Calculated properties

Y-doped polar orthorhombic HfO2 (Pca2₁) with Y on 6.25% of cation sites and charge-compensating vacancies on 1.56% of O sites (in-plane cell vectors of the polar phase's (111) plane scaled by -2% biaxial strain, own orientation of lowest energy, one special quasi-random Hf30Y2O63 cell) was studied in DFT-LDA (remark: not checked against measurements), where its energy difference from the polar Pca2_1 film, E − E_film(Pca2_1) equals -0.7 meV per formula unit. Within r²SCAN, ZrO2 in space group Pca2₁ (No. 29) (epitaxial constraint: polar phase (011), biaxial strain +3%, orientation chosen by lowest energy for this phase) (remark: not checked against measurements) is found to have an energy difference from the polar Pca2_1 film, E − E_film(Pca2_1) of 0.0 meV per formula unit.